Simulation summary

r2SCAN+rVV10 predicts that hexagonal CdTe has a non-polar reference's energy above the crystal of 139 meV/atom.
DFT (r2SCAN) gives RbIO3 (R3m) a non-polar reference's energy above the crystal of 290 meV/atom.
r2SCAN+rVV10 predicts that Ba2SnSb2 (Cmc21) has a non-polar reference's energy above the crystal of 106 meV/atom.
DFT (r2SCAN) gives monoclinic AsLiSe2 (Cc) a non-polar reference's energy above the crystal of 118 meV/atom.
DFT (r2SCAN) gives orthorhombic La2N5TiV (Cmc21) a non-polar reference's energy above the crystal of 207 meV/atom.
r2SCAN+rVV10 gives trigonal BaGaSb (P3m1) a non-polar reference's energy above the crystal of 113 meV/atom.
DFT (r2SCAN) gives TeSO4 (Cc) a non-polar reference's energy above the crystal of 448 meV/atom.
DFT (r2SCAN) predicts that monoclinic AsFe2P3 (Pm) has a non-polar reference's energy above the crystal of 580 meV/atom.